Simulation summary

r2SCAN gives Nb1 Ta1 V1 W1 (110) (space group No. 216) (6.7 Å film) a work function of 4.8 eV.
BEEF-vdW gives Ba1 Ge2 Ni1 Sn1 (100) (space group No. 107) (9.1 Å film) a work function of 3.6 eV.
r2SCAN predicts that the (110) surface of Mg4ZnSn3 (space group P4/mmm) (6.8 Å film) has a work function of 3.9 eV.
LDA predicts that As1 Ca1 Cu1 (11-20) (space group No. 187) (6.1 Å film) has a work function of 4.0 eV.
r2SCAN gives Co2 La1 P2 (100) (space group No. 129) (4.0 Å film) (remark: doubtful) a work function of 3.3 eV.
PBEsol gives the (001) surface of WMo2O6 (space group P42/mnm) (16.2 Å film) a work function of 3.8 eV.
HSE06 gives the (11-20) surface of GaAlAs2 (space group P-3m1) (9.4 Å film) (remark: doubtful: the cell's symmetry or starting geometry may have kept it from a lower structure) a work function of 5.4 eV.
EV93 gives Ag6 Au2 Mn1 (001) (space group No. 12) (12.1 Å film) a work function of 3.6 eV.
r2SCAN+SOC gives Mo8 Nb1 Ta2 (100) (space group No. 12) (7.8 Å film) a work function of 4.1 eV.
rMGGAC gives Ge3 La1 Ni1 (100) (space group No. 107) (8.7 Å film) a work function of 3.7 eV.
PBEsol gives a (100) film of Au4Cu5Zn (about 13 Å thick (on the ordered crystal's own axes), with Ag for the outermost Au) a work function of 4.4 eV.
r2SCAN gives tantalum phosphide (100) (space group No. 109) (6.6 Å film) a work function of 5.0 eV.
PBEsol gives a (001) slab of Ag2 Ba3 Sn2 (about 8 Å thick (on the ordered crystal's own axes)) a work function of 2.7 eV.
HSE12s predicts that a (001) slab of Mg2 O3 Zn1 (about 13 Å thick ({100} on the underlying cubic axes), with Cu for the outermost Zn) (remark: doubtful: this k-mesh is coarse for a metal) has a work function of 5.7 eV.
PBEsol predicts that B2 Co2 Gd1 (100) (space group No. 139) (8.8 Å film) has a work function of 4.3 eV.
r2SCAN predicts that the (101) surface of CoPt (space group I41/amd) (10.0 Å film) has a work function of 4.8 eV.
r2SCAN predicts that Ba1 Ga4 Pd2 Rh1 (11-20) (space group No. 166) (8.5 Å film) has a work function of 3.7 eV.
rev-vdW-DF2 gives Ca1 P1 Pt1 (11-20) (space group No. 194) (6.0 Å film) a work function of 4.1 eV.
PBEsol predicts that P substituting for S (PS) (site 2 of 4) in a sheet of Hf4 S8 Te2 Zr1 (1 in 24) (remark: doubtful) has a work function of 5.4 eV.
PBEsol predicts that the (010) surface of Sc3Hf2ZrN6 (space group C2/m) (9.5 Å film) has a work function of 2.8 eV.
PBEsol predicts that Al2 Hf1 Sc4 (0001) (space group No. 166) (7.3 Å film) has a work function of 2.8 eV.
rMS-RPBEl gives C3 Cr2 Y2 (010) (space group No. 12) (6.7 Å film) a work function of 3.3 eV.
WC gives Co1 Pd1 Pt2 (11-20) (space group No. 166) (6.8 Å film) a work function of 4.6 eV.
HISS predicts that Ba1 Bi1 In3 (100) (space group No. 107) (4.9 Å film) (remark: doubtful: the cells may differ in a second way, such as a distortion that only some of them made, so their differences needn't come from the stated change) has a work function of 3.5 eV.